HSE06 gives a neutral Al-on-Hf antisite in Hf2Ti2Al3 (space group Cmmm) (28-atom cell) an average DOS within approximately ±0.4 eV of the Fermi level of 0.455 states/eV per atom.

r²SCAN+rVV10 predicts that C15 NbCr₂ has an average DOS within approximately ±0.4 eV of the Fermi level of 1.017 states/eV per atom.

r2SCAN predicts that an aluminum-on-nickel substitution in FePtNi₂ intermetallic (space group P4/mmm) (on 1 of 16 sublattice sites) has an average DOS within approximately ±0.4 eV of the Fermi level of 0.634 states/eV per atom, a spin polarisation near the Fermi level of -61.44 %, a net spin magnetic moment per cell of 40.01 Bohr magnetons and a largest local magnetic moment (spin contribution) of 3.296 Bohr magnetons.

r²SCAN+rVV10 gives Mo3VSe8 (space group Pmm2) an average DOS within approximately ±0.4 eV of the Fermi level of 0.323 states/eV per atom.

SCAN+rVV10 gives Mg6GaSn (space group P4/mmm) an average DOS within approximately ±0.4 eV of the Fermi level of 0.371 states/eV per atom.

SCAN predicts that Cd₃Y₃Au₂Ag intermetallic (space group P6̄2m) has an average DOS within approximately ±0.4 eV of the Fermi level of 0.629 states/eV per atom.

HSE06 gives Sb substituting for Ge in Mg2AgGeTe4 (space group I-42m) (1 in 5) an average DOS within approximately ±0.4 eV of the Fermi level of 0.249 states/eV per atom.

HSE06 gives the strontium palladium phosphide SrPdP (space group I4₁md) an average DOS within approximately ±0.4 eV of the Fermi level of 0.355 states/eV per atom.

rVV10 gives a neutral lanthanum vacancy defect in LaScPd₆ intermetallic (space group P4/mmm) (supercell of 32 atoms) an average DOS within approximately ±0.4 eV of the Fermi level of 0.691 states/eV per atom.

r2SCAN predicts that TiPt8 (space group I4/mmm) has an average DOS within approximately ±0.4 eV of the Fermi level of 0.811 states/eV per atom.

PBEsol predicts that a neutral Li interstitial in MgSn2HgTe4 (space group P2/m) (32-atom cell) has an average DOS within approximately ±0.4 eV of the Fermi level of 0.300 states/eV per atom.

r²SCAN+rVV10 gives PtNi₂Cu₃Al₆ intermetallic (space group P4mm) an average DOS within approximately ±0.4 eV of the Fermi level of 0.244 states/eV per atom.

r²SCAN+D3(BJ) gives a chlorine-on-selenium substitution (site 2 of 3) in Hf₄S₃Se₃Te₂ (space group Cm) (on 1 of 6 sublattice sites) an average DOS within approximately ±0.4 eV of the Fermi level of 0.256 states/eV per atom.

PBEsol predicts that Sc₅Sb₃AsS (space group Imm2) has an average DOS within approximately ±0.4 eV of the Fermi level of 0.281 states/eV per atom and a ΔE_mix vs. Immm Sc₅As₄S and Immm Sc₅Sb₄S of 22.27 meV per atom.

TM gives S substituting for O (next to 1 Ir) in Ba2IrO4 (space group I4/mmm) (1 in 20) an average DOS within approximately ±0.4 eV of the Fermi level of 0.500 states/eV per atom.

vdW-DF-C09 predicts that a cadmium-on-thallium substitution in palladium silver thallium chloride PdAgTl₂Cl₆ (space group I4/m) (on 1 of 6 sublattice sites) has an average DOS within approximately ±0.4 eV of the Fermi level of 0.244 states/eV per atom.

TASK predicts that SrAuZn₂Sn intermetallic (space group I4mm) has an average DOS within approximately ±0.4 eV of the Fermi level of 0.306 states/eV per atom.

LDA predicts that the barium iridium phosphide BaIr₈P₄ (space group I4/m) has an average DOS within approximately ±0.4 eV of the Fermi level of 0.433 states/eV per atom.

r2SCAN predicts that the neutral hydrogen interstitial in manganese ruthenium arsenide MnRu₂As (space group P4/mmm) (supercell of 32 atoms) has an average DOS within approximately ±0.4 eV of the Fermi level of 0.506 states/eV per atom, a spin polarisation near the Fermi level of 67.78 % and a net spin magnetic moment per cell of 31.21 Bohr magnetons.

r2SCAN gives Sr2LuWO6 (space group C2/m) an average DOS within approximately ±0.4 eV of the Fermi level of 0.370 states/eV per atom.

HSE06 gives a silver-on-molybdenum substitution in tantalum molybdenum nitride TaMoN (space group P4/nmm) (25% Ag-doped) an average DOS within approximately ±0.4 eV of the Fermi level of 0.334 states/eV per atom.

r²SCAN+SOC predicts that MgPt₂Ga intermetallic (space group P4/mmm) has an average DOS within approximately ±0.4 eV of the Fermi level of 0.234 states/eV per atom.

r2SCAN predicts that a neutral Al-on-Hf antisite in HfIr4Al3 (space group P4/mmm) (32-atom cell) has an average DOS within approximately ±0.4 eV of the Fermi level of 0.255 states/eV per atom.

PBEsol gives ScPdNi₂ intermetallic (space group P4/mmm) an average DOS within approximately ±0.4 eV of the Fermi level of 0.933 states/eV per atom and a largest local magnetic moment (spin contribution) of 0.233 Bohr magnetons.